Computed values

Task: estimate the HSE06 result for the (01-12) facet of MgS (R3m, no. 160) (outermost layer a half-occupied layer of Mg, subsurface S, Mg and S, from the bulk band edges).
Answer: electron affinity 2.7 eV

Task: estimate the HSE06 result for Br incorporated on the S sublattice in Rb<sub>6</sub>InP<sub>3</sub>S<sub>14</sub> (C2/c, no. 15) (site 8f at 0.07 0.05 0.35).
Answer: donor level (+/0) above E<sub>v</sub> 1.66 eV, donor ionization energy (+/0) 1.40 eV, acceptor ionization energy (0/-) 1.72 eV and acceptor level (0/-) below E<sub>c</sub> 1.34 eV

Q: What does r²SCAN give for the (010) facet of Ca<sub>2</sub>Ir<sub>2</sub>InSn<sub>3</sub> (Cm, no. 8) (outermost layer Ca<sub>2</sub>Ir<sub>2</sub>InSn<sub>3</sub>, subsurface Ca<sub>2</sub>Ir<sub>2</sub>InSn<sub>3</sub>)?
A: The surface energy per unit area is 1.2 J m-2.

Task: estimate the r2SCAN+rVV10 result for the Hg–Te antisite pair in cinnabar HgTe (charge: 0).
Answer: formation energy of a close antisite pair 2.04 eV